Calculated properties

DFT-r2SCAN run on interstitial C at the Al3Sc(111)/N-terminated TiN(111) coincidence interface, area per solute 0.87 nm², supercell with 1:4 surface cells, rotation angle 0°, in-plane strains in TiN of -3.4% and -3.4% (remark: not checked against measurements; an idealized interface, with no sites tried inside the TiN; the conductor would break within itself first) finished: free-surface segregation energy from an interstitial site in bulk Al3Sc (negative if bound) (solute on the Al3Sc fracture surface) = -0.68 eV